Computed values

When near-interface In_P in the Al2O3/In-terminated InP(001) system (1.1 Å into the InP from interface 2, the lower cation-terminated (001) face of InP against Al2O3, at a site bonded to 4 In) is calculated with DFT-HSE06 (remark: one site in one model; includes a wider rearrangement of the stack; this method missed its lab check; includes rebonding), the ε_vert(-1→0) − E_VBM(InP) is 0.81 eV, the relaxation energy after the vertical transition from charge -1 to 0 is 0.51 eV and the total mass-weighted displacement, 0/-1 is 12.8 amu^½ Å.